The initial uptake of tricarbonyl(1,3-cyclohexadiene)ruthenium after the inhibitor butylphosphonic acid (100 Pa; a layer with a one-molecule gap in each cell wherever it stays, which leaves SiOCH with none) on bare Ru(0001) versus methylated amorphous SiO2 (a model of SiOCH), with 2.8 Si-CH3 and 1.4 OH per nm² (precursor at 10 Pa) was studied in transition-state theory on rev-vdW-DF2//r2SCAN+rVV10 (no better than guessing on published processes) (remark: this method missed its lab check on sticking probabilities; first steps on ideal surfaces, not a film's selectivity; one patch of a glass that a learned potential made; the limits are for a further step that takes 1 s or no time; the slab may have a lower form; this approach missed its lab check on selectivity; uptake on Ru(0001) is rough), where its lower bound on the orders of magnitude by which uptake is faster on Ru(0001) than on SiOCH at 150 °C equals -18.4, its lower bound on the orders of magnitude by which uptake is faster on Ru(0001) than on SiOCH at 250 °C equals -15.2, its upper bound on log10 of the uptake-rate ratio, Ru(0001) to SiOCH, at 150 °C equals -16.0 and its upper bound on log10 of the uptake-rate ratio, Ru(0001) to SiOCH, at 250 °C equals -13.4.